| Crystal | Symmetry | Theory | Remark | Dissociative adsorption barrier of gas-phase H2O (r2SCAN) [eV] | r2SCAN E_act for H2O_ads dissociation [eV] | E_TS(H2O dissociation, r²SCAN) [eV] |
|---|---|---|---|---|---|---|
| Co3Mn4(14-50) surface | R-3 | r²SCAN | on (14−50), next to Mn | 0.13 | 0.64 | 0.13 |